Relaxed structures from a DFT study of these cases:
- a 2-atom Nb cluster on Ir(111)
- a single Nb adatom on Ir(111)
- a 3-atom Nb cluster on Ir(111)
- a 4-atom Nb cluster on Ir(111)
- a 5-atom Nb cluster on Ir(111)
- a 6-atom Nb cluster on Ir(111)

They can include metastable forms and reference structures, such as a clean host or a free molecule. Learned potentials proposed many of the starting structures, and made any amorphous part.

A slab (Ir64Nb), relaxed in r2SCAN+rVV10 with the first 32 atoms held:
65
Lattice="10.8442 0 0 5.4221 9.3913 0 0 0 25.1" pbc="T T F"
Ir 1.356 0.783 2
Ir 4.067 0.783 2
Ir 6.778 0.783 2
Ir 9.489 0.783 2
Ir 2.711 3.13 2
Ir 5.422 3.13 2
Ir 8.133 3.13 2
Ir 10.844 3.13 2
Ir 4.067 5.478 2
Ir 6.778 5.478 2
Ir 9.489 5.478 2
Ir 12.2 5.478 2
Ir 5.422 7.826 2
Ir 8.133 7.826 2
Ir 10.844 7.826 2
Ir 13.555 7.826 2
Ir 2.711 1.565 4.214
Ir 5.422 1.565 4.214
Ir 8.133 1.565 4.214
Ir 10.844 1.565 4.214
Ir 4.067 3.913 4.214
Ir 6.778 3.913 4.214
Ir 9.489 3.913 4.214
Ir 12.2 3.913 4.214
Ir 5.422 6.261 4.214
Ir 8.133 6.261 4.214
Ir 10.844 6.261 4.214
Ir 13.555 6.261 4.214
Ir 6.778 8.609 4.214
Ir 9.489 8.609 4.214
Ir 12.2 8.609 4.214
Ir 14.911 8.609 4.214
Ir 5.422 0.003 6.386
Ir 1.365 2.353 6.393
Ir 4.069 2.358 6.39
Ir 6.775 2.358 6.389
Ir 9.479 2.353 6.393
Ir 2.721 4.692 6.39
Ir 5.422 4.695 6.4
Ir 8.123 4.692 6.39
Ir 10.844 4.697 6.399
Ir 4.074 7.037 6.39
Ir 6.769 7.036 6.39
Ir 9.485 7.042 6.386
Ir 12.202 7.042 6.386
Ir 5.422 9.38 6.393
Ir 8.135 9.39 6.399
Ir 13.554 9.39 6.399
Ir 1.352 0.785 8.565
Ir 4.062 0.77 8.567
Ir 6.78 0.769 8.567
Ir 9.493 0.785 8.565
Ir 2.689 3.118 8.574
Ir 8.155 3.117 8.574
Ir 10.845 3.126 8.565
Ir 9.5 5.481 8.566
Ir 12.187 5.481 8.566
Ir 8.141 7.835 8.566
Ir 10.843 7.825 8.559
Ir 13.545 7.835 8.566
Ir 5.421 7.852 8.574
Ir 5.424 3.028 8.668
Ir 3.978 5.531 8.669
Ir 6.864 5.528 8.669
Nb 5.42 4.694 10.389

A slab (Ir64Nb), relaxed in RPBE with the first 32 atoms held:
65
Lattice="10.9924 0 0 5.4962 9.5197 0 0 0 25.4431" pbc="T T F"
Ir 1.375 0.794 2.027
Ir 4.122 0.794 2.027
Ir 6.871 0.794 2.027
Ir 9.619 0.794 2.027
Ir 2.748 3.173 2.027
Ir 5.496 3.173 2.027
Ir 8.244 3.173 2.027
Ir 10.992 3.173 2.027
Ir 4.122 5.553 2.027
Ir 6.871 5.553 2.027
Ir 9.619 5.553 2.027
Ir 12.367 5.553 2.027
Ir 5.496 7.933 2.027
Ir 8.244 7.933 2.027
Ir 10.992 7.933 2.027
Ir 13.74 7.933 2.027
Ir 2.748 1.586 4.272
Ir 5.496 1.586 4.272
Ir 8.244 1.586 4.272
Ir 10.992 1.586 4.272
Ir 4.122 3.966 4.272
Ir 6.871 3.966 4.272
Ir 9.619 3.966 4.272
Ir 12.367 3.966 4.272
Ir 5.496 6.347 4.272
Ir 8.244 6.347 4.272
Ir 10.992 6.347 4.272
Ir 13.74 6.347 4.272
Ir 6.871 8.727 4.272
Ir 9.619 8.727 4.272
Ir 12.367 8.727 4.272
Ir 15.115 8.727 4.272
Ir 5.496 0.004 6.47
Ir 1.384 2.385 6.477
Ir 4.125 2.391 6.475
Ir 6.868 2.391 6.475
Ir 9.609 2.385 6.477
Ir 2.759 4.756 6.475
Ir 5.497 4.76 6.483
Ir 8.234 4.757 6.475
Ir 10.993 4.762 6.482
Ir 4.13 7.132 6.475
Ir 6.862 7.132 6.475
Ir 9.615 7.138 6.47
Ir 12.37 7.138 6.47
Ir 5.496 9.509 6.477
Ir 8.246 9.519 6.482
Ir 13.739 9.519 6.482
Ir 1.37 0.796 8.677
Ir 4.119 0.78 8.679
Ir 6.873 0.781 8.679
Ir 9.622 0.796 8.677
Ir 2.723 3.159 8.687
Ir 8.268 3.159 8.688
Ir 10.992 3.168 8.677
Ir 9.631 5.557 8.679
Ir 12.354 5.557 8.679
Ir 8.254 7.942 8.679
Ir 10.993 7.933 8.671
Ir 13.732 7.942 8.679
Ir 5.496 7.961 8.688
Ir 5.495 3.067 8.793
Ir 4.03 5.606 8.792
Ir 6.963 5.607 8.793
Nb 5.496 4.76 10.521

A slab (Ir64Nb), relaxed in PBEsol with the first 32 atoms held:
65
Lattice="10.834 0 0 5.417 9.3825 0 0 0 25.0764" pbc="T T F"
Ir 1.355 0.782 1.998
Ir 4.063 0.782 1.998
Ir 6.772 0.782 1.998
Ir 9.48 0.782 1.998
Ir 2.708 3.127 1.998
Ir 5.417 3.127 1.998
Ir 8.125 3.127 1.998
Ir 10.834 3.127 1.998
Ir 4.063 5.473 1.998
Ir 6.772 5.473 1.998
Ir 9.48 5.473 1.998
Ir 12.188 5.473 1.998
Ir 5.417 7.819 1.998
Ir 8.125 7.819 1.998
Ir 10.834 7.819 1.998
Ir 13.542 7.819 1.998
Ir 2.708 1.564 4.21
Ir 5.417 1.564 4.21
Ir 8.125 1.564 4.21
Ir 10.834 1.564 4.21
Ir 4.063 3.909 4.21
Ir 6.772 3.909 4.21
Ir 9.48 3.909 4.21
Ir 12.189 3.909 4.21
Ir 5.417 6.255 4.21
Ir 8.125 6.255 4.21
Ir 10.834 6.255 4.21
Ir 13.542 6.255 4.21
Ir 6.772 8.601 4.21
Ir 9.48 8.601 4.21
Ir 12.188 8.601 4.21
Ir 14.897 8.601 4.21
Ir 5.417 0.003 6.382
Ir 1.363 2.351 6.389
Ir 4.065 2.355 6.385
Ir 6.769 2.355 6.385
Ir 9.47 2.351 6.389
Ir 2.718 4.688 6.385
Ir 5.417 4.691 6.396
Ir 8.116 4.688 6.385
Ir 10.834 4.693 6.394
Ir 4.07 7.03 6.385
Ir 6.763 7.03 6.385
Ir 9.476 7.035 6.381
Ir 12.191 7.035 6.382
Ir 5.417 9.371 6.389
Ir 8.127 9.381 6.394
Ir 13.541 9.382 6.395
Ir 10.833 7.818 8.549
Ir 1.351 0.785 8.555
Ir 4.058 0.77 8.557
Ir 6.774 0.768 8.557
Ir 9.484 0.785 8.555
Ir 2.687 3.115 8.564
Ir 8.148 3.114 8.564
Ir 10.834 3.123 8.555
Ir 9.491 5.476 8.556
Ir 12.175 5.475 8.556
Ir 5.416 7.845 8.564
Ir 8.133 7.828 8.556
Ir 13.532 7.828 8.556
Ir 5.418 3.025 8.658
Ir 3.974 5.526 8.658
Ir 6.858 5.523 8.658
Nb 5.415 4.689 10.377

A slab (Ir64Nb2, net moment 0.6 μB), relaxed in r2SCAN+rVV10 with the first 32 atoms held:
66
Lattice="10.8442 0 0 5.4221 9.3913 0 0 0 25.1" pbc="T T F"
Ir 1.356 0.783 2
Ir 4.067 0.783 2
Ir 6.778 0.783 2
Ir 9.489 0.783 2
Ir 2.711 3.13 2
Ir 5.422 3.13 2
Ir 8.133 3.13 2
Ir 10.844 3.13 2
Ir 4.067 5.478 2
Ir 6.778 5.478 2
Ir 9.489 5.478 2
Ir 12.2 5.478 2
Ir 5.422 7.826 2
Ir 8.133 7.826 2
Ir 10.844 7.826 2
Ir 13.555 7.826 2
Ir 2.711 1.565 4.214
Ir 5.422 1.565 4.214
Ir 8.133 1.565 4.214
Ir 10.844 1.565 4.214
Ir 4.067 3.913 4.214
Ir 6.778 3.913 4.214
Ir 9.489 3.913 4.214
Ir 12.2 3.913 4.214
Ir 5.422 6.261 4.214
Ir 8.133 6.261 4.214
Ir 10.844 6.261 4.214
Ir 13.555 6.261 4.214
Ir 6.778 8.609 4.214
Ir 9.489 8.609 4.214
Ir 12.2 8.609 4.214
Ir 14.911 8.609 4.214
Ir 1.363 2.34 6.387
Ir 4.067 2.32 6.417
Ir 6.772 2.341 6.386
Ir 9.489 2.346 6.384
Ir 2.708 4.688 6.396
Ir 5.426 4.688 6.396
Ir 8.136 4.702 6.394
Ir 10.842 4.702 6.394
Ir 6.784 7.056 6.388
Ir 9.488 7.064 6.386
Ir 12.193 7.056 6.389
Ir 14.911 7.052 6.389
Ir 5.427 9.388 6.389
Ir 8.139 9.389 6.394
Ir 10.839 9.39 6.395
Ir 13.551 9.388 6.39
Ir 6.863 0.843 8.65
Ir 9.489 0.794 8.563
Ir 8.141 3.145 8.562
Ir 10.838 3.144 8.562
Ir 2.709 3.158 8.57
Ir 5.425 3.159 8.57
Ir 4.066 5.485 8.562
Ir 6.765 5.46 8.568
Ir 9.489 5.462 8.572
Ir 12.212 5.46 8.568
Ir 5.401 7.815 8.581
Ir 13.575 7.815 8.582
Ir 1.272 0.841 8.651
Ir 4.068 0.841 8.734
Ir 8.11 7.718 8.686
Ir 10.866 7.718 8.685
Nb 7.915 9.275 10.461
Nb 11.068 9.274 10.46

A slab (Ir64Nb2), relaxed in RPBE with the first 32 atoms held:
66
Lattice="10.9924 0 0 5.4962 9.5197 0 0 0 25.4431" pbc="T T F"
Ir 1.375 0.794 2.027
Ir 4.122 0.794 2.027
Ir 6.871 0.794 2.027
Ir 9.619 0.794 2.027
Ir 2.748 3.173 2.027
Ir 5.496 3.173 2.027
Ir 8.244 3.173 2.027
Ir 10.992 3.173 2.027
Ir 4.122 5.553 2.027
Ir 6.871 5.553 2.027
Ir 9.619 5.553 2.027
Ir 12.367 5.553 2.027
Ir 5.496 7.933 2.027
Ir 8.244 7.933 2.027
Ir 10.992 7.933 2.027
Ir 13.74 7.933 2.027
Ir 2.748 1.586 4.272
Ir 5.496 1.586 4.272
Ir 8.244 1.586 4.272
Ir 10.992 1.586 4.272
Ir 4.122 3.966 4.272
Ir 6.871 3.966 4.272
Ir 9.619 3.966 4.272
Ir 12.367 3.966 4.272
Ir 5.496 6.347 4.272
Ir 8.244 6.347 4.272
Ir 10.992 6.347 4.272
Ir 13.74 6.347 4.272
Ir 6.871 8.727 4.272
Ir 9.619 8.727 4.272
Ir 12.367 8.727 4.272
Ir 15.115 8.727 4.272
Ir 4.122 2.349 6.505
Ir 1.38 2.369 6.475
Ir 6.864 2.368 6.476
Ir 9.618 2.378 6.467
Ir 2.744 4.751 6.478
Ir 5.501 4.751 6.478
Ir 8.247 4.767 6.477
Ir 10.99 4.767 6.478
Ir 15.115 7.145 6.469
Ir 6.879 7.153 6.473
Ir 9.619 7.162 6.473
Ir 12.358 7.153 6.473
Ir 5.501 9.515 6.472
Ir 8.251 9.518 6.475
Ir 10.986 9.518 6.475
Ir 13.736 9.515 6.472
Ir 9.618 0.806 8.676
Ir 2.744 3.206 8.683
Ir 5.5 3.206 8.683
Ir 8.251 3.188 8.675
Ir 10.985 3.188 8.675
Ir 6.86 5.536 8.681
Ir 9.619 5.539 8.686
Ir 12.378 5.536 8.681
Ir 4.123 5.559 8.674
Ir 5.472 7.918 8.691
Ir 13.765 7.918 8.691
Ir 1.283 0.852 8.775
Ir 6.962 0.851 8.776
Ir 8.219 7.824 8.812
Ir 11.019 7.824 8.812
Ir 4.122 0.863 8.86
Nb 8.027 9.411 10.592
Nb 11.21 9.41 10.593

A slab (Ir64Nb2), relaxed in PBEsol with the first 32 atoms held:
66
Lattice="10.834 0 0 5.417 9.3825 0 0 0 25.0764" pbc="T T F"
Ir 1.355 0.782 1.998
Ir 4.063 0.782 1.998
Ir 6.772 0.782 1.998
Ir 9.48 0.782 1.998
Ir 2.708 3.127 1.998
Ir 5.417 3.127 1.998
Ir 8.125 3.127 1.998
Ir 10.834 3.127 1.998
Ir 4.063 5.473 1.998
Ir 6.772 5.473 1.998
Ir 9.48 5.473 1.998
Ir 12.188 5.473 1.998
Ir 5.417 7.819 1.998
Ir 8.125 7.819 1.998
Ir 10.834 7.819 1.998
Ir 13.542 7.819 1.998
Ir 2.708 1.564 4.21
Ir 5.417 1.564 4.21
Ir 8.125 1.564 4.21
Ir 10.834 1.564 4.21
Ir 4.063 3.909 4.21
Ir 6.772 3.909 4.21
Ir 9.48 3.909 4.21
Ir 12.189 3.909 4.21
Ir 5.417 6.255 4.21
Ir 8.125 6.255 4.21
Ir 10.834 6.255 4.21
Ir 13.542 6.255 4.21
Ir 6.772 8.601 4.21
Ir 9.48 8.601 4.21
Ir 12.188 8.601 4.21
Ir 14.897 8.601 4.21
Ir 1.359 2.337 6.386
Ir 4.063 2.321 6.411
Ir 6.766 2.337 6.387
Ir 9.48 2.344 6.38
Ir 2.705 4.684 6.39
Ir 5.421 4.683 6.39
Ir 8.128 4.697 6.389
Ir 10.832 4.698 6.389
Ir 6.778 7.048 6.385
Ir 12.182 7.048 6.384
Ir 14.897 7.042 6.382
Ir 9.48 7.056 6.383
Ir 5.42 9.377 6.384
Ir 8.131 9.381 6.389
Ir 10.828 9.381 6.389
Ir 13.54 9.377 6.384
Ir 1.268 0.837 8.638
Ir 6.857 0.836 8.639
Ir 9.479 0.794 8.555
Ir 8.132 3.142 8.553
Ir 10.827 3.142 8.553
Ir 2.704 3.157 8.563
Ir 5.422 3.157 8.563
Ir 4.063 5.478 8.552
Ir 6.761 5.458 8.559
Ir 9.48 5.459 8.562
Ir 12.199 5.458 8.559
Ir 5.396 7.806 8.571
Ir 13.564 7.806 8.571
Ir 4.062 0.846 8.712
Ir 8.104 7.716 8.674
Ir 10.857 7.717 8.674
Nb 7.919 9.283 10.445
Nb 11.038 9.284 10.445

A slab (Ir64Nb3), relaxed in r2SCAN+rVV10 with the first 32 atoms held:
67
Lattice="10.8442 0 0 5.4221 9.3913 0 0 0 25.1" pbc="T T F"
Ir 1.356 0.783 2
Ir 4.067 0.783 2
Ir 6.778 0.783 2
Ir 9.489 0.783 2
Ir 2.711 3.13 2
Ir 5.422 3.13 2
Ir 8.133 3.13 2
Ir 10.844 3.13 2
Ir 4.067 5.478 2
Ir 6.778 5.478 2
Ir 9.489 5.478 2
Ir 12.2 5.478 2
Ir 5.422 7.826 2
Ir 8.133 7.826 2
Ir 10.844 7.826 2
Ir 13.555 7.826 2
Ir 2.711 1.565 4.214
Ir 5.422 1.565 4.214
Ir 8.133 1.565 4.214
Ir 10.844 1.565 4.214
Ir 4.067 3.913 4.214
Ir 6.778 3.913 4.214
Ir 9.489 3.913 4.214
Ir 12.2 3.913 4.214
Ir 5.422 6.261 4.214
Ir 8.133 6.261 4.214
Ir 10.844 6.261 4.214
Ir 13.555 6.261 4.214
Ir 6.778 8.609 4.214
Ir 9.489 8.609 4.214
Ir 12.2 8.609 4.214
Ir 14.911 8.609 4.214
Ir 2.704 0 6.391
Ir 5.429 0 6.391
Ir 8.141 0.004 6.394
Ir 10.836 0.004 6.394
Ir 4.067 2.347 6.395
Ir 6.793 2.339 6.394
Ir 9.489 2.339 6.394
Ir 12.185 2.339 6.393
Ir 2.71 4.696 6.395
Ir 5.423 4.696 6.395
Ir 8.137 4.689 6.391
Ir 10.84 4.69 6.391
Ir 6.774 7.05 6.391
Ir 9.489 7.043 6.383
Ir 12.203 7.05 6.391
Ir 14.911 7.061 6.394
Ir 4.066 0.785 8.571
Ir 2.724 3.138 8.57
Ir 5.409 3.138 8.57
Ir 4.066 5.463 8.57
Ir 6.776 5.477 8.571
Ir 9.489 5.505 8.579
Ir 12.201 5.477 8.571
Ir 8.156 7.813 8.579
Ir 10.821 7.813 8.579
Ir 1.441 0.815 8.676
Ir 6.692 0.815 8.677
Ir 9.488 0.782 8.654
Ir 8.061 3.188 8.677
Ir 10.915 3.188 8.676
Ir 5.436 7.735 8.677
Ir 13.541 7.735 8.676
Nb 9.489 2.583 10.509
Nb 5.626 9.275 10.51
Nb 13.35 9.272 10.51

A slab (Ir64Nb3), relaxed in RPBE with the first 32 atoms held:
67
Lattice="10.9924 0 0 5.4962 9.5197 0 0 0 25.4431" pbc="T T F"
Ir 1.375 0.794 2.027
Ir 4.122 0.794 2.027
Ir 6.871 0.794 2.027
Ir 9.619 0.794 2.027
Ir 2.748 3.173 2.027
Ir 5.496 3.173 2.027
Ir 8.244 3.173 2.027
Ir 10.992 3.173 2.027
Ir 4.122 5.553 2.027
Ir 6.871 5.553 2.027
Ir 9.619 5.553 2.027
Ir 12.367 5.553 2.027
Ir 5.496 7.933 2.027
Ir 8.244 7.933 2.027
Ir 10.992 7.933 2.027
Ir 13.74 7.933 2.027
Ir 2.748 1.586 4.272
Ir 5.496 1.586 4.272
Ir 8.244 1.586 4.272
Ir 10.992 1.586 4.272
Ir 4.122 3.966 4.272
Ir 6.871 3.966 4.272
Ir 9.619 3.966 4.272
Ir 12.367 3.966 4.272
Ir 5.496 6.347 4.272
Ir 8.244 6.347 4.272
Ir 10.992 6.347 4.272
Ir 13.74 6.347 4.272
Ir 6.871 8.727 4.272
Ir 9.619 8.727 4.272
Ir 12.367 8.727 4.272
Ir 15.115 8.727 4.272
Ir 2.74 0 6.475
Ir 5.505 0 6.476
Ir 8.253 0.005 6.478
Ir 10.983 0.005 6.477
Ir 4.122 2.379 6.478
Ir 6.887 2.371 6.48
Ir 9.618 2.369 6.477
Ir 12.35 2.37 6.479
Ir 5.497 4.76 6.478
Ir 8.248 4.752 6.475
Ir 10.989 4.752 6.475
Ir 13.74 4.761 6.478
Ir 6.866 7.147 6.475
Ir 9.619 7.14 6.467
Ir 12.371 7.147 6.475
Ir 15.115 7.159 6.48
Ir 4.122 0.797 8.683
Ir 2.761 3.181 8.683
Ir 5.483 3.181 8.683
Ir 4.122 5.538 8.683
Ir 6.867 5.551 8.683
Ir 9.618 5.582 8.69
Ir 12.37 5.551 8.683
Ir 8.269 7.919 8.69
Ir 10.968 7.919 8.69
Ir 1.464 0.828 8.804
Ir 6.779 0.827 8.807
Ir 9.618 0.793 8.768
Ir 8.17 3.233 8.805
Ir 11.067 3.234 8.804
Ir 5.511 7.839 8.804
Ir 13.724 7.838 8.806
Nb 9.62 2.606 10.643
Nb 5.693 9.408 10.643
Nb 13.543 9.405 10.647

A slab (Ir64Nb3), relaxed in PBEsol with the first 32 atoms held:
67
Lattice="10.834 0 0 5.417 9.3825 0 0 0 25.0764" pbc="T T F"
Ir 1.355 0.782 1.998
Ir 4.063 0.782 1.998
Ir 6.772 0.782 1.998
Ir 9.48 0.782 1.998
Ir 2.708 3.127 1.998
Ir 5.417 3.127 1.998
Ir 8.125 3.127 1.998
Ir 10.834 3.127 1.998
Ir 4.063 5.473 1.998
Ir 6.772 5.473 1.998
Ir 9.48 5.473 1.998
Ir 12.188 5.473 1.998
Ir 5.417 7.819 1.998
Ir 8.125 7.819 1.998
Ir 10.834 7.819 1.998
Ir 13.542 7.819 1.998
Ir 2.708 1.564 4.21
Ir 5.417 1.564 4.21
Ir 8.125 1.564 4.21
Ir 10.834 1.564 4.21
Ir 4.063 3.909 4.21
Ir 6.772 3.909 4.21
Ir 9.48 3.909 4.21
Ir 12.189 3.909 4.21
Ir 5.417 6.255 4.21
Ir 8.125 6.255 4.21
Ir 10.834 6.255 4.21
Ir 13.542 6.255 4.21
Ir 6.772 8.601 4.21
Ir 9.48 8.601 4.21
Ir 12.188 8.601 4.21
Ir 14.897 8.601 4.21
Ir 2.702 0 6.387
Ir 5.424 0 6.387
Ir 8.132 0.004 6.388
Ir 10.828 0.004 6.388
Ir 4.063 2.345 6.39
Ir 6.785 2.338 6.39
Ir 9.48 2.338 6.388
Ir 12.175 2.338 6.39
Ir 2.708 4.692 6.39
Ir 5.418 4.692 6.39
Ir 8.129 4.686 6.387
Ir 10.83 4.686 6.387
Ir 6.768 7.043 6.387
Ir 9.48 7.037 6.379
Ir 12.191 7.043 6.387
Ir 14.897 7.053 6.39
Ir 4.063 0.785 8.563
Ir 9.48 0.782 8.622
Ir 2.722 3.135 8.561
Ir 5.404 3.135 8.561
Ir 4.063 5.458 8.561
Ir 6.769 5.471 8.562
Ir 9.48 5.499 8.569
Ir 12.191 5.471 8.562
Ir 8.148 7.806 8.57
Ir 10.812 7.806 8.57
Ir 1.436 0.814 8.665
Ir 6.689 0.814 8.665
Ir 8.057 3.182 8.665
Ir 10.903 3.183 8.665
Ir 5.43 7.732 8.666
Ir 13.529 7.732 8.665
Nb 9.48 2.548 10.502
Nb 5.593 9.281 10.502
Nb 13.367 9.281 10.502

A slab (Ir64Nb4, net moment 1.8 μB), relaxed in r2SCAN+rVV10 with the first 32 atoms held:
68
Lattice="10.8442 0 0 5.4221 9.3913 0 0 0 25.1" pbc="T T F"
Ir 1.356 0.783 2
Ir 4.067 0.783 2
Ir 6.778 0.783 2
Ir 9.489 0.783 2
Ir 2.711 3.13 2
Ir 5.422 3.13 2
Ir 8.133 3.13 2
Ir 10.844 3.13 2
Ir 4.067 5.478 2
Ir 6.778 5.478 2
Ir 9.489 5.478 2
Ir 12.2 5.478 2
Ir 5.422 7.826 2
Ir 8.133 7.826 2
Ir 10.844 7.826 2
Ir 13.555 7.826 2
Ir 2.711 1.565 4.214
Ir 5.422 1.565 4.214
Ir 8.133 1.565 4.214
Ir 10.844 1.565 4.214
Ir 4.067 3.913 4.214
Ir 6.778 3.913 4.214
Ir 9.489 3.913 4.214
Ir 12.2 3.913 4.214
Ir 5.422 6.261 4.214
Ir 8.133 6.261 4.214
Ir 10.844 6.261 4.214
Ir 13.555 6.261 4.214
Ir 6.778 8.609 4.214
Ir 9.489 8.609 4.214
Ir 12.2 8.609 4.214
Ir 14.911 8.609 4.214
Ir 5.423 0 6.391
Ir 8.14 0.001 6.39
Ir 1.356 2.348 6.391
Ir 4.069 2.354 6.387
Ir 6.781 2.362 6.394
Ir 9.483 2.35 6.396
Ir 2.725 4.706 6.409
Ir 5.428 4.702 6.389
Ir 8.126 4.7 6.392
Ir 10.84 4.699 6.396
Ir 4.071 7.041 6.383
Ir 6.775 7.036 6.389
Ir 9.479 7.034 6.393
Ir 12.203 7.037 6.39
Ir 5.42 9.375 6.409
Ir 8.129 9.386 6.387
Ir 1.361 0.809 8.572
Ir 4.063 0.785 8.567
Ir 6.766 0.778 8.567
Ir 9.486 0.785 8.578
Ir 2.691 3.113 8.572
Ir 10.864 3.119 8.587
Ir 12.197 5.479 8.578
Ir 10.842 7.839 8.567
Ir 13.488 7.865 8.643
Ir 8.133 3.034 8.673
Ir 5.396 3.067 8.652
Ir 4.027 5.444 8.696
Ir 6.796 5.468 8.652
Ir 9.572 5.526 8.673
Ir 5.432 7.878 8.696
Ir 8.175 7.88 8.651
Nb 8.439 4.519 10.547
Nb 14.852 7.078 10.602
Nb 5.451 4.601 10.674
Nb 6.874 7.065 10.674

A slab (Ir64Nb4, net moment 1.8 μB), relaxed in r2SCAN+rVV10 with the first 32 atoms held:
68
Lattice="10.8442 0 0 5.4221 9.3913 0 0 0 25.1" pbc="T T F"
Ir 1.356 0.783 2
Ir 4.067 0.783 2
Ir 6.778 0.783 2
Ir 9.489 0.783 2
Ir 2.711 3.13 2
Ir 5.422 3.13 2
Ir 8.133 3.13 2
Ir 10.844 3.13 2
Ir 4.067 5.478 2
Ir 6.778 5.478 2
Ir 9.489 5.478 2
Ir 12.2 5.478 2
Ir 5.422 7.826 2
Ir 8.133 7.826 2
Ir 10.844 7.826 2
Ir 13.555 7.826 2
Ir 2.711 1.565 4.214
Ir 5.422 1.565 4.214
Ir 8.133 1.565 4.214
Ir 10.844 1.565 4.214
Ir 4.067 3.913 4.214
Ir 6.778 3.913 4.214
Ir 9.489 3.913 4.214
Ir 12.2 3.913 4.214
Ir 5.422 6.261 4.214
Ir 8.133 6.261 4.214
Ir 10.844 6.261 4.214
Ir 13.555 6.261 4.214
Ir 6.778 8.609 4.214
Ir 9.489 8.609 4.214
Ir 12.2 8.609 4.214
Ir 14.911 8.609 4.214
Ir 2.724 0.011 6.41
Ir 5.428 0.007 6.389
Ir 8.126 0.004 6.393
Ir 10.839 0.004 6.396
Ir 1.359 2.342 6.39
Ir 4.072 2.345 6.384
Ir 6.774 2.34 6.389
Ir 9.479 2.338 6.394
Ir 2.718 4.696 6.39
Ir 5.419 4.679 6.41
Ir 8.129 4.69 6.387
Ir 10.845 4.696 6.392
Ir 6.778 7.043 6.391
Ir 14.905 7.046 6.396
Ir 9.491 7.05 6.387
Ir 12.204 7.057 6.394
Ir 1.352 0.784 8.578
Ir 10.843 3.143 8.568
Ir 2.643 3.17 8.642
Ir 8.175 3.185 8.65
Ir 4.063 5.481 8.578
Ir 6.783 5.505 8.572
Ir 9.484 5.481 8.567
Ir 12.188 5.473 8.568
Ir 5.442 7.814 8.586
Ir 8.113 7.808 8.572
Ir 10.818 7.762 8.65
Ir 4.026 0.748 8.696
Ir 6.796 0.772 8.655
Ir 9.572 0.831 8.677
Ir 5.432 3.183 8.696
Ir 13.555 7.73 8.677
Nb 13.863 9.214 10.547
Nb 4.011 2.381 10.602
Nb 6.872 2.374 10.673
Nb 10.869 9.296 10.673

A slab (Ir64Nb4, net moment 1.6 μB), relaxed in r2SCAN+rVV10 with the first 32 atoms held:
68
Lattice="10.8442 0 0 5.4221 9.3913 0 0 0 25.1" pbc="T T F"
Ir 1.356 0.783 2
Ir 4.067 0.783 2
Ir 6.778 0.783 2
Ir 9.489 0.783 2
Ir 2.711 3.13 2
Ir 5.422 3.13 2
Ir 8.133 3.13 2
Ir 10.844 3.13 2
Ir 4.067 5.478 2
Ir 6.778 5.478 2
Ir 9.489 5.478 2
Ir 12.2 5.478 2
Ir 5.422 7.826 2
Ir 8.133 7.826 2
Ir 10.844 7.826 2
Ir 13.555 7.826 2
Ir 2.711 1.565 4.214
Ir 5.422 1.565 4.214
Ir 8.133 1.565 4.214
Ir 10.844 1.565 4.214
Ir 4.067 3.913 4.214
Ir 6.778 3.913 4.214
Ir 9.489 3.913 4.214
Ir 12.2 3.913 4.214
Ir 5.422 6.261 4.214
Ir 8.133 6.261 4.214
Ir 10.844 6.261 4.214
Ir 13.555 6.261 4.214
Ir 6.778 8.609 4.214
Ir 9.489 8.609 4.214
Ir 12.2 8.609 4.214
Ir 14.911 8.609 4.214
Ir 2.711 0 6.381
Ir 5.43 0.001 6.384
Ir 10.837 0.001 6.384
Ir 6.772 2.345 6.398
Ir 9.494 2.345 6.398
Ir 4.071 2.354 6.384
Ir 12.195 2.354 6.384
Ir 5.401 4.708 6.415
Ir 8.133 4.702 6.398
Ir 10.866 4.708 6.415
Ir 13.555 4.707 6.39
Ir 6.775 7.037 6.384
Ir 9.492 7.037 6.384
Ir 12.21 7.038 6.389
Ir 14.901 7.038 6.39
Ir 13.555 9.366 6.415
Ir 1.358 0.781 8.558
Ir 4.064 0.781 8.558
Ir 6.768 0.803 8.578
Ir 9.499 0.803 8.578
Ir 2.711 3.059 8.591
Ir 5.435 3.112 8.578
Ir 8.133 3.13 8.564
Ir 10.832 3.112 8.578
Ir 6.8 5.477 8.578
Ir 9.466 5.477 8.578
Ir 8.133 7.829 8.558
Ir 5.484 7.862 8.59
Ir 10.782 7.862 8.591
Ir 4.125 5.445 8.744
Ir 12.142 5.445 8.743
Ir 13.555 7.893 8.743
Nb 2.711 4.528 10.648
Nb 4.213 7.128 10.647
Nb 12.053 7.128 10.647
Nb 13.556 6.263 12.507
